compound; symmetry; theory; result
Sr-Cu-Ga compound Sr2Cu2Ga; Immm; r²SCAN; "ρ 5.112 g/cm³; average nearest-neighbor distance ⟨dNN⟩ 2.806 angstrom; cell parameter a 4.355 angstrom; cell parameter along the b axis 5.810 angstrom; cell length c 9.552 angstrom; mean bond length between the Ga site and its 4 nearest neighbours 2.515 angstrom"
Cd2Hg2S3Se; Pmm2; r²SCAN; "ρ 6.266 g/cm³; average nearest-neighbor distance ⟨dNN⟩ 2.567 angstrom; cell parameter a 4.227 angstrom; cell parameter along the b axis 4.228 angstrom; cell length c 11.88 angstrom; mean bond length between the Hg site and its 4 nearest neighbours 2.595 angstrom"